Calculated properties

When Zn_{Al}–Zn_{Al} in aluminum nitride (charge -1, spin 1/2, about Cs symmetry, nucleus: Al with 4 N at 1.86 to 1.90 Å, 1.86 Å from the atom with the most spin, mean of 2 alike) is calculated with DD-PBE0 on HSE06 geometries (remark: the isotropic part lacks core polarization), the ²⁷Al Fermi contact coupling A_iso is -22.4 MHz and the axial part b of the aluminum-27 hyperfine interaction (A∥ = A_iso + 2b) is 0.54 MHz. When Si_{Al}–Zr_{Al} in α-aluminium oxide (charge +1, spin 1/2, about C1 symmetry, nucleus: Al with 6 O at 1.84 to 1.98 Å, 3.57 Å from the atom with the most spin) is calculated with PBEsol on HSE06 geometries (remark: this charge is never the stable one; the isotropic part lacks core polarization), the ²⁷Al Fermi contact coupling A_iso is 14.3 MHz and the axial part b of the aluminum-27 hyperfine interaction (A∥ = A_iso + 2b) is 0.80 MHz. We ran PBEsol on HSE06 geometries on Al on Si's site next to Au on Si's site in diamond cubic Si (space group Fd-3m) (charge 0, spin 1, about C3v symmetry, nucleus: Al with 3 Si at 2.43 Å and 1 Au at 2.56 Å, part of the defect, 2.56 Å from the atom with the most spin) (remark: the ground state is unsure; the isotropic part lacks core polarization) and found that its ²⁷Al Fermi contact coupling A_iso is -4.91 MHz and its axial part b of the aluminum-27 hyperfine interaction (A∥ = A_iso + 2b) is -0.54 MHz. We ran PBEsol on HSE06 geometries on Al_{Zr}–Al_{Zr} in HZO (space group Pc) (polar orthorhombic phase, Hf and Zr in alternate (001) planes, charge -1, spin 1/2, about C1 symmetry, nucleus: Al with 6 O at 1.87 to 2.04 Å, part of the defect, 1.87 Å from the atom with the most spin) (remark: this charge is never the stable one; the isotropic part lacks core polarization) and found that its ²⁷Al Fermi contact coupling A_iso is -24.6 MHz and its axial part b of the aluminum-27 hyperfine interaction (A∥ = A_iso + 2b) is 1.15 MHz.